Crystal & Symmetry & Method & Result \\
\hline
CoAs$_{2}$O$_{6}$ & P$\bar{3}$1m, No. 162 & r²SCAN+rVV10 & volume per atom 9.8 Å³/atom \\
(0 0 1)-oriented intermetallic RuRh$_{2}$ surface & I4/mmm, No. 139 & r2SCAN & work function 4.79 eV \\